Crystal & Symmetry & Theory & Remark & Magnetic moment [μB/atom] \\
\hline
BaOs2B2 & Fddd & r2SCAN meta-GGA & - & 0.0 \\
tetragonal Be2 Er1 Si2 & I4/mmm, tetragonal & r2SCAN meta-GGA & 4f moments left out & 0.0 \\
orthorhombic Ge5 Ti6 & Ibam, orthorhombic & r2SCAN meta-GGA & - & 0.0 \\
tetragonal B2 C1 Rh2 U1 & I4/mmm, tetragonal & r2SCAN meta-GGA & the magnetic order is undecided & 0.0 \\
K2AgVSe4 & Fddd & r2SCAN+rVV10 & - & 0.0 \\
orthorhombic YO(OH) (yttrium oxyhydroxide) & Pnma, orthorhombic & r2SCAN+rVV10 & - & 0.0 \\
La6InN3 & Amm2 & DFT (PBE) & - & 0.0 \\
orthorhombic Ba2 Ca2 F1 Sb1 Sn1 & Cmcm, orthorhombic & r2SCAN meta-GGA & - & 0.0 \\
cubic Lu1 Pd2 Y1 & Fm$\bar{3}$m, cubic & r2SCAN meta-GGA & - & 0.0 \\
orthorhombic Na$_{2}$BeF$_{4}$ (sodium tetrafluoroberyllate) & Fddd, orthorhombic & r2SCAN meta-GGA & - & 0.0 \\
NaYO2 & C2/c & r2SCAN meta-GGA & - & 0.0 \\
orthorhombic Al2 Ba1 Si2 Sr2 & Immm, orthorhombic & r2SCAN meta-GGA & - & 0.0 \\
monoclinic S2 Sn1 Sr1 & P2$_{1}$/m, monoclinic & r2SCAN+rVV10 & - & 0.0 \\
rhombohedral Au1 F6 Rh1 & R$\bar{3}$, rhombohedral & r2SCAN meta-GGA & - & 0.2 \\
monoclinic scandium oxyfluoride & P2$_{1}$/c, monoclinic & r2SCAN meta-GGA & - & 0.0 \\
MgSiF6 & R-3 & r2SCAN meta-GGA & - & 0.0 \\